HSE06 ΔSCF on r²SCAN+rVV10 geometries predicts that a surface Al atom (bonded to 2 F and 3 O, and to O of the adsorbate; 0.8 Å below the adsorbate-free surface's top heavy atom; one of 2 alike) beside reacted atomic O (turned into FO (with F from the slab, on Al)) on α-Al2O3(0001) after fluorination, with 15.3 F atoms/nm² in bridge sites (coverage 0.73 per nm²) (remark: its lab check passed, but had no case like this; other products may be lower) has an Al 2p3/2 chemical shift referenced to the substrate's own Al 2p3/2 line of 0.18 eV.
RPBE ΔSCF on r²SCAN+rVV10 geometries predicts that a surface Al atom (bonded to 6 Ni and 4 Al, and to O of the adsorbate; 0.1 Å above the adsorbate-free surface's top heavy atom; one of 2 alike) beside adsorbed atomic O on pristine NiAl(110) (coverage 1.08 per nm²) (remark: its lab check passed, but had no case like this) has an Al 2p3/2 chemical shift referenced to the substrate's own Al 2p3/2 line of 0.30 eV.
RPBE ΔSCF on r²SCAN+rVV10 geometries predicts that a surface Al atom (bonded to 6 Ru and 2 Al, and to Cl and Mo of the adsorbate; level with the adsorbate-free surface's top heavy atom) beside reacted MoCl5 (split into Cl4Mo (on Al and Ru) and Cl (on Al and Ru)) on pristine RuAl(110) (coverage 1.00 per nm²) (remark: its lab check passed, but had no case like this; other products may be lower) has an Al 2p3/2 chemical shift referenced to the substrate's own Al 2p3/2 line of 0.61 eV.
PBEsol ΔSCF on r²SCAN+rVV10 geometries gives a surface Al atom (bonded to 3 N, and to Cl of the adsorbate; 0.1 Å below the adsorbate-free surface's top heavy atom) beside reacted SiCl4 (split into Cl3Si (on Al and N) and Cl (on Al)) on pristine AlN(10-10) (coverage 1.08 per nm²) (remark: its lab check passed, but had no case like this; other products may be lower) an Al 2p3/2 chemical shift referenced to the substrate's own Al 2p3/2 line of 0.41 eV.